With r²SCAN with HSE06 band edges, we obtain for a largely disordered Ti3Ba/amorphous HfO2 stack, with 4.5 O/nm² at the interface (remark: a learned potential made the glass; doubtful) a hole barrier of 4.601 eV.
Calculations on a film of cubic TiRe(100) on cubic CoO(100) with r²SCAN+rVV10 (remark: this method failed a lab check: work of separation) yield a work of separation of 4.91 J/m².
With r²SCAN+rVV10 with HSE06 band edges, we obtain for the tetragonal CuInTe2(103)/hexagonal WS2(0001) interface a valence offset (film less substrate) of 0.60 eV and a conduction offset (film less substrate) of -0.07 eV.
Calculations on a film of cubic BN(110) on tetragonal CdZnTe2(100) [zincblende (110)] with r²SCAN+rVV10 yield a work of separation of 0.28 J/m², a shortest distance across of 2.65 Å and an interface dipole of 0.40 eV.